DFT results

With r²SCAN+rVV10, we obtain for Tb₅Sb₃ (P6₃/mcm) a mean Bader basin volume (Tb) of 21.7 Å³ and a mean Bader basin volume (Sb) of 36.7 Å³.
Calculations on Y₂Ir₂Al (Immm) with DFT (r2SCAN) yield a mean Bader basin volume (Y) of 15.1 Å³, a mean Bader basin volume (Ir) of 30.5 Å³ and a mean Bader basin volume (Al) of 9.6 Å³.
With DFT (r2SCAN), we obtain for Ca₂Au₃Ga₄ (Cmce) a mean Bader basin volume (Ca) of 14.1 Å³, a mean Bader basin volume (Au) of 25.3 Å³ and a mean Bader basin volume (Ga) of 18.2 Å³.
Calculations on Sr3ScZr2As6 (C2/m) with r²SCAN+rVV10 yield a mean Bader basin volume (Sr) of 19.0 Å³, a mean Bader basin volume (Sc) of 11.5 Å³, a mean Bader basin volume (Zr) of 14.7 Å³ and a mean Bader basin volume (As) of 33.4 Å³.
With DFT (r2SCAN), we obtain for ScRuRhSi (F-43m) a mean Bader basin volume (Sc) of 8.8 Å³, a mean Bader basin volume (Ru) of 17.3 Å³, a mean Bader basin volume (Rh) of 17.2 Å³ and a mean Bader basin volume (Si) of 12.9 Å³.
With DFT (r2SCAN), we obtain for Zr₂Ag₃Al₂ (Cmmm) a mean Bader basin volume (Zr) of 16.5 Å³, a mean Bader basin volume (Ag) of 20.6 Å³ and a mean Bader basin volume (Al) of 17.1 Å³.
With DFT (r2SCAN), we obtain for Cr₉CoB₆ (I4/m) a mean Bader basin volume (Cr) of 9.2 Å³, a mean Bader basin volume (Co) of 9.5 Å³ and a mean Bader basin volume (B) of 9.0 Å³.
With DFT (r2SCAN), we obtain for Rh₆ZnAs₄ (P6̄m2) a mean Bader basin volume (Rh) of 15.6 Å³, a mean Bader basin volume (Zn) of 13.5 Å³ and a mean Bader basin volume (As) of 14.4 Å³.
With DFT (r2SCAN), we obtain for Co2NiPdN (P4/mmm) a mean Bader basin volume (Co) of 9.8 Å³, a mean Bader basin volume (Ni) of 10.0 Å³, a mean Bader basin volume (Pd) of 16.6 Å³ and a mean Bader basin volume (N) of 8.1 Å³.
Calculations on Zr6RuPt (I4/mmm) with DFT (r2SCAN) yield a mean Bader basin volume (Zr) of 19.1 Å³, a mean Bader basin volume (Ru) of 23.4 Å³ and a mean Bader basin volume (Pt) of 25.2 Å³.
With DFT (r2SCAN), we obtain for BaCa₂Mg₂Ga₂ (R3̄m) a mean Bader basin volume (Ba) of 33.8 Å³, a mean Bader basin volume (Ca) of 17.2 Å³, a mean Bader basin volume (Mg) of 14.6 Å³ and a mean Bader basin volume (Ga) of 56.5 Å³.
With DFT (r2SCAN), we obtain for Sr₃CoON₂ (P4/mmm) a mean Bader basin volume (Sr) of 17.8 Å³, a mean Bader basin volume (Co) of 19.6 Å³, a mean Bader basin volume (O) of 18.2 Å³ and a mean Bader basin volume (N) of 17.8 Å³.